Computed values

Crystal  Space group  Method  DOS at E$_F$ [per eV per atom]
TaRu$_3$Al$_2$  P4/mmm, no. 123  DFT (r2SCAN)  0.32
Ca$_2$YAg$_9$  R-3m, no. 166  DFT (r2SCAN)  0.49
CaMgZn  Cmcm, no. 63  DFT (r2SCAN)  0.65
Ba$_2$Ca$_3$Rh$_2$  C2/m, no. 12  DFT (r2SCAN)  0.56